First-principles data

r²SCAN with HSE06 band edges gives a substitutional S impurity at the F site (S_F) in Ba3Sc(CO3)F7 in Cmcm (site 16h at 0.12 0.24 0.5, in the growth that favours it most) (remark: further charges may be stable) a formation energy with Fermi level at valence band top (charge +2) of -0.79 eV.

r²SCAN with HSE06 band edges gives a substitutional Cr impurity at the Sn site (Cr_Sn) in In4Sn3O12 in P1 (site 1a at 0.4 0.69 0.86, in the growth that favours it most) a formation energy with Fermi level at valence band top (charge +1) of -1.07 eV and a formation energy with Fermi level at valence band top (charge 0) of 0.75 eV.

r²SCAN with HSE06 band edges gives Nb on the Ga site (Nb_Ga) in GaNbO4 in C2/m (in the growth that favours it most) (remark: further charges may be stable) a formation energy with Fermi level at valence band top (charge +2) of -7.10 eV, a formation energy with Fermi level at valence band top (charge +1) of -3.22 eV, a formation energy with Fermi level at valence band top (charge 0) of 1.11 eV, a formation energy with Fermi level at valence band top (charge -1) of 5.85 eV and a formation energy with Fermi level at valence band top (charge -2) of 10.71 eV.

r²SCAN+rVV10 with HSE06 band edges gives a substitutional Mn impurity at the In site (Mn_In) in CdInPS in R3m (in the growth that favours it most) (remark: further charges may be stable) a formation energy with Fermi level at valence band top (charge +1) of 1.33 eV and a formation energy with Fermi level at valence band top (charge 0) of 1.23 eV.

r²SCAN with HSE06 band edges predicts that a substitutional Cl impurity at the O site (Cl_O) in MgCdO2 in R-3m (in the growth that favours it most) (remark: further charges may be stable) has a formation energy with Fermi level at valence band top (charge +1) of -0.24 eV.

r²SCAN with HSE06 band edges predicts that a substitutional Cl impurity at the O site (Cl_O) in CaPdP2O7 in Imma (site 16j at 0.22 0.14 0.44, in the growth that favours it most) has a formation energy with Fermi level at valence band top (charge -1) of 4.69 eV.

r²SCAN with HSE06 band edges predicts that an O monovacancy (V_O) in MgCd7O8 in P3m1 (site 1b at 1/3 2/3 0.89, in the growth that favours it most) (remark: further charges may be stable) has a formation energy with Fermi level at valence band top (charge 0) of -0.01 eV.

r²SCAN with HSE06 band edges predicts that a native F interstitial (F_i) in KBi4F13 in I-4 (in the growth that favours it most) has a formation energy with Fermi level at valence band top (charge +1) of -0.10 eV.

r²SCAN+rVV10 with HSE06 band edges gives the H interstitial (H_i) in NbOF3 in Cmcm (in the growth that favours it most) a formation energy with Fermi level at valence band top (charge 0) of 0.97 eV.

r²SCAN with HSE06 band edges gives a substitutional Pb impurity at the Bi site (Pb_Bi) in bismite (Bi2O3) (site 4e at 0.02 0.18 0.36, in the growth that favours it most) a formation energy with Fermi level at valence band top (charge +1) of -0.09 eV.

r²SCAN with HSE06 band edges gives Si on V's site in AlVO4 in C2/m (in the growth that favours it most) (remark: further charges may be stable) a formation energy with Fermi level at valence band top (charge 0) of 2.81 eV and a formation energy with Fermi level at valence band top (charge -1) of 4.36 eV.

r²SCAN with HSE06 band edges predicts that Al on Ti's site in Ruddlesden–Popper Sr3Ti2O7 in I4/mmm (in the growth that favours it most) has a formation energy with Fermi level at valence band top (charge +1) of 0.34 eV and a formation energy with Fermi level at valence band top (charge 0) of 0.98 eV.

r²SCAN with HSE06 band edges gives a native F interstitial (F_i) in NH4CsF2 in Pnma (in equilibrium with the phases into which the crystal would decompose) a formation energy with Fermi level at valence band top (charge +1) of 0.65 eV.

r²SCAN with HSE06 band edges predicts that Sb on the Zn site (Sb_Zn) in ZnSb2O4 in P42/mbc (in the growth that favours it most) has a formation energy with Fermi level at valence band top (charge +1) of -0.37 eV.

r²SCAN with HSE06 band edges predicts that a substitutional vanadium impurity at the Be site in α-BeO (in the growth that favours it most) has a formation energy with Fermi level at valence band top (charge +1) of -1.99 eV.

r²SCAN with HSE06 band edges gives interstitial Zn in Zn2WO4 in C2/c (in the growth that favours it most) (remark: further charges may be stable) a formation energy with Fermi level at valence band top (charge +2) of -0.36 eV.

r²SCAN with HSE06 band edges gives Sb on Ge's site in HfGe2O6 in C2/c (in the growth that favours it most) a formation energy with Fermi level at valence band top (charge +1) of -1.91 eV, a formation energy with Fermi level at valence band top (charge 0) of 2.08 eV and a formation energy with Fermi level at valence band top (charge -1) of 5.74 eV.

r²SCAN with HSE06 band edges predicts that Mo on the Y site (Mo_Y) in Y2MoO3(SeO3)3 in P-1 (site 2i at 0.2 0.18 0.17, in the growth that favours it most) has a formation energy with Fermi level at valence band top (charge +1) of 0.54 eV.

r²SCAN with HSE06 band edges gives a native Ta interstitial (Ta_i) in thoreaulite (SnTa2O6) (in the growth that favours it most) a formation energy with Fermi level at valence band top (charge +3) of -0.34 eV.

r²SCAN with HSE06 band edges gives Sr on the Mg site (Sr_Mg) in tetragonal Sr2MgWO6 (in the growth that favours it most) a formation energy with Fermi level at valence band top (charge +1) of 1.08 eV and a formation energy with Fermi level at valence band top (charge 0) of 2.11 eV.

r²SCAN with HSE06 band edges gives a native Nb interstitial (Nb_i) in Ba2Nb2O7 in Cmc21 (in the growth that favours it most) (remark: further charges may be stable) a formation energy with Fermi level at valence band top (charge +5) of -15.87 eV, a formation energy with Fermi level at valence band top (charge +4) of -12.19 eV and a formation energy with Fermi level at valence band top (charge +3) of -8.47 eV.

r²SCAN with HSE06 band edges predicts that Te on the Ta site (Te_Ta) in Ta2O3(TeO3)2 in P21/c (site 4e at 0.37 0.0 0.6, in the growth that favours it most) has a formation energy with Fermi level at valence band top (charge +1) of -1.92 eV, a formation energy with Fermi level at valence band top (charge 0) of 1.38 eV and a formation energy with Fermi level at valence band top (charge -1) of 3.61 eV.

r²SCAN with HSE06 band edges predicts that a substitutional Cr impurity at the Sn site (Cr_Sn) in Ca2Al2Sn2O9 in Pbcn (in the growth that favours it most) has a formation energy with Fermi level at valence band top (charge +1) of -1.04 eV and a formation energy with Fermi level at valence band top (charge 0) of 0.77 eV.

r²SCAN with HSE06 band edges gives Sc vacancy in ScAlTeO6 in P-31c (in the growth that favours it most) a formation energy with Fermi level at valence band top (charge +3) of 5.10 eV.